First-principles data

With RPBE//r2SCAN+rVV10, we obtain for the etch step (*O)2SiF2 + Cl2(g) → (*O)SiClF2 + *OCl (Cl2 breaking the Si-O back bond; once the site has reacted with 1 HF) on amorphous SiO2 with 1.4 free OH per nm² (at the Si that starts bonded to F at 1.58, F at 1.58, O at 1.59 and O at 1.61 Å, whose 1.61 Å bond breaks, 1.45 nm² cell) (remark: not checked against measurements; one patch of a glass that a learned potential made; one site of one small amorphous model; the surface is metastable, as it has a lower form) an adsorption energy before reaction (negative if bound) of 0.20 eV.